Calculated properties

With RPBE, we obtain for substitutional Au on the Ni site at the 1/2⟨110⟩ edge dislocation in Ni in No. 225 (Burgers vector b = 1/2⟨110⟩, ξ = ⟨112⟩, glide on (111), linear defect density of 1 per 8.7 Å) an Au nearest-neighbour distance in bulk of 2.59 Å, a q_Löwdin(Au), bulk of 0.28 e and a Hirshfeld μ(Au), bulk site of 0.02 μB.

With r2SCAN, we obtain for Au_Si at the 90° Shockley partial in Si in No. 227 (Burgers vector 1/6⟨112⟩, line along ⟨110⟩, glide plane (111), core structure: glide set, with the double-period reconstruction, one defect per 15.4 Å of line) a distance between Au and its closest neighboring atom at the core, charge -1 of 2.37 Å, a Löwdin Q(Au), core site, charge state -1 of 0.72 e, a distance r from the core center, most stable site, charge state -1 of 0.9 Å and an excess Voronoi volume, in the undecorated dislocation core, of the lowest-energy site for defect charge -1 of 2.3 %.